Computed values

[r²SCAN] KLi2Cu2As2 [R-3m]: reflectance (450 nm) = 25 %, reflectance (550 nm) = 27 %, reflectance (633 nm) = 23 %, reflectance (650 nm) = 20 %
[r²SCAN+U] LiNpSn2Br8 [P2/m]: formation energy = -1.3 eV per atom
[r²SCAN+rVV10] FrEuPS4 [P2_1/m]: field gradient Vzz (P) = 0.85 ×10²¹ V/m², field gradient's asymmetry (P) = 0.98
[r²SCAN] Sr15Ca4Mg [P4/mmm]: mean Bader basin volume (Sr) = 42.7 Å³, mean Bader basin volume (Ca) = 79.6 Å³, mean Bader basin volume (Mg) = 75.3 Å³